{"formula": "amorphous In-Ga-Zn-O (In:Ga:Zn = 3:1:1)", "case": "Zn atom (neighbours O at 1.97, 1.97, 1.99 and 2.11 Å; nearest metal In at 3.09 Å), defect-free, quenched sample 3", "xc": "LAK ΔSCF on r²SCAN geometries", "remark": "not checked against measurements; a learned potential made the glass", "core-level Zn 2p binding-energy shift (relative to its element's mean in the defect-free film) [eV]": -0.02}
{"formula": "bare Ru(0001) surface", "case": "surface Ru atom (bonded to 9 Ru, and to C of the adsorbate; level with the adsorbate-free surface's top heavy atom; one of 2 alike) beside reacted W(CO)6 (split into C5O5W (on Ru) and CO (on Ru)), coverage 0.99 per nm²", "xc": "r²SCAN on r²SCAN+rVV10 geometries", "remark": "other products may be lower", "Bader charge of Ru (ground state) [e]": 0.08, "Bader charge of Ru (with the core hole, counting its charge) [e]": -0.21}
{"formula": "CN(ads) → C(ads) + N(ads) on Mo(110) covered with 10.7 O atoms nm⁻²", "case": "1.12 nm² cell", "xc": "harmonic transition-state theory on rev-vdW-DF2", "remark": "this method missed its lab check on clean surfaces' barriers; the layer rearranges into a higher form than its reference, and a lower one may exist; the layer has a lower arrangement that the search missed; the barrier may be far too high, as the path may not begin at the reactant's lowest pose; the surface itself rearranges", "log10 of the backward rate constant in s⁻¹ (300 °C, per site at unit coverages)": -8.1}
{"formula": "O solute at an interstitial site of the Σ27 (1 -4 1)/(-11 -4 5) asymmetric boundary in fcc Cu, 35.4°", "case": "site ranked 83 of 91 from the most stable by a learned potential, 1.23 solute atoms per nm²", "xc": "RPBE", "remark": "not checked against measurements", "segregation energy from its most stable site in bulk Cu (negative if bound) [eV]": -0.21}
{"formula": "PhSH adsorbed on dried amorphous SiO2, with strained, exposed Si and 1.4 free OH per nm²", "case": "coverage 0.69 per nm², intact", "xc": "rev-vdW-DF2//r²SCAN+rVV10", "remark": "the same calculation in r2SCAN+rVV10 missed its lab check; one small patch, and a learned potential made the glass; the surface is metastable, as it has a lower form", "adsorption energy (negative if bound) [eV]": -1.03}
{"formula": "MoSi2", "case": "crystal surface cut parallel to the (2 1 -1) plane, C11b structure, unreconstructed, vicinal to (110), third lowest-energy edge termination in PBEsol at midway chemical potentials, whose least coordinated atom is Mo with 5 neighbours, with 1 fewer Si atom per period than the crystal and its terraces would have", "xc": "RPBE on rescaled PBEsol geometries", "remark": "not checked against measurements", "work function [eV]": 3.5}
{"formula": "diamond cubic Si", "sg": "Fd-3m, No. 227", "case": "Ga_Si-Ga_Si complex, charge -1, spin 1/2, about D3d symmetry, nucleus: Si with 4 Si at 2.36 Å, 4.39 Å from the atom with the most spin, mean of 6 alike", "xc": "DD-PBE0 on HSE06 geometries", "net spin on the atom (in its Voronoi cell) [electrons]": 0.000}
{"formula": "Si-doped tetragonal HfO2 (P42/nmc) with 3.12% of the cation sites substituted", "case": "stress-free, one quasi-random Hf31SiO64 cell", "xc": "r²SCAN+rVV10", "remark": "the cell is held, and may deform if free", "mean Born effective charge of Si [e]": 3.80, "mean Born effective charge of Hf [e]": 5.26, "mean Born effective charge of O [e]": -2.61}
{"formula": "electron-impact dissociative attachment of CHClBrI gas forming CHClI and Br⁻", "xc": "CCSD(T)//ωB97X-D3(BJ)", "remark": "not checked against measurements", "thermochemical threshold energy at 0 K [eV]": -0.78}
{"formula": "low-density amorphous InGaZnO4 (5.24 g/cm³)", "case": "Zn atom (neighbours O at 1.93, 1.96, 2.05 and 2.18 Å; nearest metal Ga at 2.78 Å; 3.12 Å from the defect) at interstitial H (charge +1; as a hydroxyl; nearest metals In at 2.6 Å, In at 2.7 Å, Ga at 3.0 Å, Ga at 3.1 Å and Zn at 3.1 Å)", "xc": "r²SCAN ΔSCF", "remark": "not checked against measurements; a learned potential made the glass; without the cell's charged background, about 0.2 eV higher per unit of positive charge", "core-level Zn 2p binding-energy shift (relative to its element's mean in the defect-free film) [eV]": 0.63}
{"formula": "1T-SnSe2 (monolayer, free-standing), defect: F adatom", "xc": "HSE06 hybrid DFT", "remark": "the same atoms are lower as another defect; such values missed their lab check", "transition level above valence band (+1/0) [eV]": 0.86, "transition level below conduction band (+1/0) [eV]": 0.66, "transition level relative to the vacuum level (+1/0) [eV]": -5.72, "transition level above valence band (0/-1) [eV]": 0.90, "transition level below conduction band (0/-1) [eV]": 0.62, "transition level relative to the vacuum level (0/-1) [eV]": -5.67}
{"formula": "amorphous In-Ga-Zn oxide (In:Ga:Zn = 2:1:3)", "case": "O atom (bonded to 1 Ga and 3 Zn; 3.25 Å from the defect) at interstitial H (charge +1; as a hydroxyl; nearest metals Zn at 2.3 Å, In at 2.3 Å, Zn at 2.4 Å, Ga at 2.7 Å and Zn at 3.0 Å)", "xc": "HSE06 on r²SCAN geometries", "remark": "such values missed their lab check; a learned potential made the glass", "quadrupole coupling C_Q of ¹⁷O [MHz]": -2.15}
{"formula": "gas-phase silylation Ru(C2H5)Cp(CO)2 + SiH4 → Ru(C2H5)(SiH3)(CO)2 + CpH", "xc": "transition-state theory with Eckart tunneling on r²SCAN-D4//ωB97X-D3(BJ)", "remark": "not checked against measurements", "log10 of the rate constant in cm³ molecule⁻¹ s⁻¹ (100 °C, high-pressure limit)": -37.3, "log10 of the rate constant in cm³ molecule⁻¹ s⁻¹ (200 °C, high-pressure limit)": -32.3, "log10 of the rate constant in cm³ molecule⁻¹ s⁻¹ (300 °C, high-pressure limit)": -29.0, "log10 of the rate constant in cm³ molecule⁻¹ s⁻¹ (400 °C, high-pressure limit)": -26.6}
{"formula": "reaction Mg(SiH3)Cl(g) → Mg(SiH3)(g) + Cl(g)", "xc": "PBE0-D3(BJ)//ωB97X-D3(BJ)", "remark": "not checked against measurements", "bond dissociation energy at 0 K [eV]": 4.71}
{"formula": "F2 on clean α-Al2O3(0001)", "case": "coverage 0.73 per nm², reacted: split into 2 × F (on Al), 1 F-F bond opened", "xc": "r²SCAN+rVV10", "remark": "not checked against measurements; the gap nearly closes, so it's sensitive to the cell and method", "reactive adsorption energy from the gas (negative if exothermic) [eV]": -5.12}
{"formula": "pristine W(110)", "case": "tetrakis(dimethylamido)zirconium adsorbed on a full inhibitor layer of bis(dimethylamino)dimethylsilane (bound by SiMe2(NMe2)2 → SiC4H12N* + C2H6N*; 1.3 per nm²), 1.48 nm² cell", "xc": "rev-vdW-DF2//r²SCAN+rVV10", "remark": "not checked against measurements", "molecular adsorption energy (negative if bound) [eV]": -0.67}
{"formula": "Ru on W's site in free-standing monolayer 2H-WSe2", "xc": "rev-vdW-DF2", "most stable charge with Fermi level in mid gap [e]": 0.00}
{"formula": "isolated neutral Al–Te diatomic system", "case": "lowest electronic state found, relative to the separate atoms", "xc": "scalar-relativistic LDA", "remark": "not checked against measurements", "interaction energy (1.1 Å apart) [eV]": 73.50, "interaction energy (1.2 Å apart) [eV]": 49.30, "interaction energy (1.3 Å apart) [eV]": 33.10, "interaction energy (1.4 Å apart) [eV]": 21.77, "interaction energy (1.5 Å apart) [eV]": 13.65, "interaction energy (1.6 Å apart) [eV]": 7.791}
{"formula": "amorphous In-Ga-Zn-O (In:Ga:Zn = 1:4:1)", "case": "Ga atom (neighbours O at 1.84, 1.84, 1.89 and 2.08 Å; nearest metal Ga at 2.89 Å; 2.14 Å from the defect) at an O vacancy (charge +1; the missing O was bonded to 1 In, 1 Ga and 1 Zn; nearest metals In at 2.0 Å, Ga at 2.1 Å, Zn at 2.2 Å, Ga at 3.3 Å and Ga at 3.7 Å)", "xc": "LAK on r²SCAN geometries", "remark": "not checked against measurements; a learned potential made the glass; the isotropic part lacks core polarization; this form is never the stable one in HSE06", "isotropic ⁶⁹Ga hyperfine coupling [MHz]": 141, "principal ⁶⁹Ga hyperfine value (smallest in size) [MHz]": 128, "principal ⁶⁹Ga hyperfine value (middle in size) [MHz]": 129, "principal ⁶⁹Ga hyperfine value (largest in size) [MHz]": 166}
{"formula": "the reaction HCN* → CN* + H* on Si-terminated CoSi2(111)", "xc": "rev-vdW-DF2", "remark": "not checked against measurements", "reaction energy (each species adsorbed separately) [eV]": 0.30}
{"formula": "wurtzite ZnO", "sg": "P63mc, No. 186", "case": "Cu_Zn-H_i complex, charge +1, spin 1/2, about Cs symmetry, nucleus: O with 1 Cu at 1.84 Å and 3 Zn at 1.98 to 2.02 Å, 1.84 Å from the atom with the most spin, mean of 2 alike", "xc": "HSE06 hybrid DFT", "net p spin on the atom (in its PAW sphere) [electrons]": 0.064}
{"formula": "the reaction Ru(CH3C(CH2)C(CH2)CH2)(CO)3* → Ru(CO)3* + CH3C(CH2)C(CH2)CH2* on Al-terminated RuAl(100)", "xc": "rev-vdW-DF2", "Ru-C distance in the transition state (breaking bond) [Å]": 2.52, "magnitude of the transition state's imaginary frequency (rigid slab) [cm-1]": 47, "net Bader charge on the adsorbate in the transition state [e]": -2.80, "zero-point correction to the forward barrier [eV]": -0.01}
{"formula": "clean nickel (111) surface", "case": "ordered monolayer of the thiol C2H6S (R-SH → RS* + ½ H2, R = ethyl), 3.85 molecules per nm², 1 per cell", "xc": "optB88-vdW on rev-vdW-DF2 geometries", "remark": "not checked against measurements", "reaction energy per molecule (from the uncoated surface and the gas, negative if favourable) [eV]": -1.73}
{"formula": "gaseous AlHEt2", "case": "name: diethylhydridoaluminium", "xc": "ωB97M-V//ωB97X-D3(BJ)", "remark": "the ion is at best metastable", "Al 3p share of the extra electron's orbital in the relaxed anion [%]": 65, "Al 3s share of the extra electron's orbital in the relaxed anion [%]": 12, "H 1s share of the extra electron's orbital in the relaxed anion [%]": 7, "C 2p share of the extra electron's orbital in the relaxed anion [%]": 4, "share of the extra electron's orbital in the relaxed anion that lies outside the free atoms' occupied shells [%]": 10, "root-mean-square radius of the extra electron's orbital in the relaxed anion [Å]": 2.4}
{"formula": "Ti(NH2)I4* → Ti(NH2)I3* + I* on N/Ti-terminated TiN(100)", "xc": "optB88-vdW//rev-vdW-DF2", "remark": "the same calculation in rev-vdW-DF2 missed its lab check", "activation barrier from the adsorbed reactant [eV]": 0.26}
{"formula": "gas-phase reaction RhF6 → RhF5 + F", "xc": "rev-vdW-DF2//PBE0-D3(BJ)", "remark": "not checked against measurements", "reaction enthalpy at 298 K [kJ/mol]": 296.9}
{"formula": "monoclinic HfO2", "sg": "P21/c", "case": "vacancy of Hf next to a vacancy of O, in its lowest form at each charge", "xc": "HSE06 hybrid DFT", "remark": "not checked against measurements", "relaxation volume (charge -2, Fermi level at the valence band top) [Å³]": 4.3, "relaxation volume (charge -2, Fermi level at the conduction band bottom) [Å³]": 4.2, "slope of the formation energy with tensile biaxial strain in the (001) plane (charge -2, Fermi level at the valence band top) [meV/%]": -136, "slope of the formation energy with tensile strain under uniaxial stress along [100] (charge -2, Fermi level at the valence band top) [meV/%]": -98}
{"formula": "MoF3 adsorbed on Si-terminated Mo3Si(110)", "xc": "rev-vdW-DF2", "zero-point energy change on adsorption [eV]": 0.04, "net Bader charge on the adsorbate [e]": -1.21, "work function change on adsorption (one adsorbate per 1.35 nm²) [eV]": 0.58, "highest harmonic wavenumber of the adsorbate [cm-1]": 612}
{"formula": "diamond-cubic Ge", "case": "N_Ge-Va_Ge complex, at the measured lattice, charge -3, atom: Ge with 5 Ge at 2.49 to 3.21 Å, 2.0 Å from the defect", "xc": "HSE06 ΔSCF on r²SCAN geometries", "remark": "such values missed their lab check; one k-point can split like atoms by about 0.3 eV", "core-level Ge 2p binding-energy shift (relative to the perfect crystal) [eV]": -1.27}
{"formula": "perovskite SrTiO3 with 4 Ca for Sr in 8 formula units", "case": "one quasi-random cell, (110) film at 0% biaxial strain, space group Pm, pseudocubic axes a ≤ b, single domain at 0 K and fixed strain", "xc": "r²SCAN+rVV10 with PBEsol's Born charges and ε∞", "remark": "this method missed its lab check; the perovskite cell's tilts and polarity may come from its cation order; for one orientation of the dopants; the cell is polar, so this may be a frozen ferroelectric's response; r2SCAN+rVV10 missed a lab check of how strain shifts anatase's soft mode; omits the quantum motion that keeps real SrTiO3 non-polar", "polarization induced by 1 MV/cm (normal to the film, in the softer sense) [μC/cm²]": 11.74, "energy density stored at 1 MV/cm (normal to the film, in the softer sense) [J/cm³]": 5.45}
{"formula": "isolated neutral B–Zr diatomic system", "case": "lowest electronic state found, the interaction energy over the bare nuclei's repulsion", "xc": "scalar-relativistic r²SCAN", "remark": "not checked against measurements", "screening function (0.4 Å apart)": 0.118, "screening function (0.45 Å apart)": 0.0959, "screening function (0.5 Å apart)": 0.0790, "screening function (0.6 Å apart)": 0.0554}
{"formula": "MgO", "sg": "Fm-3m", "case": "vacancy of O, charge 0, atom: O with 6 Mg at 2.10 to 2.11 Å, 3.0 Å from the defect", "xc": "r2SCAN meta-GGA", "remark": "leaves out electrons in basins with no nucleus", "Bader charge of O (ground state) [e]": -1.68, "change in the Bader charge of O (from the perfect crystal) [e]": -0.01}